## beta-gallium oxide, H in an interstitial position paired with an O interstitial, net spin moment: 1 μB for charge 0, 0 μB for charge -1, metastable defect configuration for charge 0
HSE06 + one-dimensional multiphonon theory results
remark: one charge is never the lowest (negative U); the carrier changes its orbital on the way; such values missed their lab check badly, and real capture can be far faster
direct multiphonon electron capture cross-section at 300 K, charge state 0: 4.9e-15 cm²
direct multiphonon electron capture cross-section at 150 K, charge state 0: 8.3e-15 cm²
direct multiphonon electron capture cross-section at 450 K, charge state 0: 3.4e-15 cm²
electron capture coefficient C<sub>n</sub> at 300 K by direct multiphonon capture, initial charge state 0: 1.1e-07 cm³/s
E<sub>a</sub> of the electron capture cross section around 300 K, defect initially in charge state 0: -0.02 eV

## amorphous GaZnO_x (Ga/Zn = 5/1), O atom (neighbours Ga at 1.81 Å (which has 4 O), Ga at 1.88 Å (4 O), Ga at 1.88 Å (5 O)), quenched, defect-free, sample ID 5, 1 eV broadening applied, energy calibrant: measured ZnO peak
LAK with a full core hole on r2SCAN geometries results
remark: not checked against measurements; a learned potential made the glass
oxygen K-shell absorption cross-section σ at the spectrum's only peak: 1.14 Mb

## alpha-tellurium dioxide, Au in an interstitial position
r2SCAN with HSE06 band edges results
remark: a lower state may be missing; the carriers may be the host's own; such peaks were too low in GaN
emission peak energy for radiative electron capture in charge state 0: 1.31 eV

## polar orthorhombic (Pca21) HfO<sub>2</sub> with Y on 6.25% of the cation sites and compensating vacancies on 1.56% of the O sites, with the dopants filling adjacent cation planes in turn, normal to the polar phase's b axis, zero external stress, Hf<sub>30</sub>Y<sub>2</sub>O<sub>63</sub> periodic cell, one domain, index 1 for the long axis and 3 for the polar axis, pointing along P relative to fluorite
HSE results
remark: not checked against measurements
elastic constant C<sub>11</sub>: 358 GPa
elastic constant C<sub>22</sub>: 400 GPa
elastic constant C<sub>33</sub>: 395 GPa
elastic constant C<sub>23</sub>: 125 GPa
elastic constant C<sub>13</sub>: 100 GPa
elastic constant C<sub>12</sub>: 136 GPa